compound & symmetry & case & theory & smallest-magnitude principal value of the ¹⁴N hyperfine tensor [MHz] & nitrogen-14 hyperfine interaction tensor eigenvalue with the middle absolute value [MHz] & largest-magnitude principal value of the ¹⁴N hyperfine tensor [MHz] & core-polarization correction to the ¹⁴N Fermi-contact hyperfine coupling [MHz] \\
\hline
wurtzite GaN & - & Li$_{\mathrm{i}}$–Cd$_{\mathrm{Ga}}$, charge +1, spin 1/2, about Cs symmetry, nucleus: N with 3 Ga at 1.94 to 1.95 Å and 1 Cd at 2.19 Å, with the most spin & HSE06 & -5.48 & -5.52 & 65.0 & -23.9 \\
wurtzite AlN & P6$_{3}$mc, No. 186 & S$_{\mathrm{N}}$–Li$_{\mathrm{Al}}$, charge +1, spin 1, about Cs symmetry, nucleus: N with 4 Al at 1.87 to 1.90 Å, 2.91 Å from the atom with the most spin, mean of 2 alike & HSE06 & 0.08 & 0.10 & 2.98 & -0.87 \\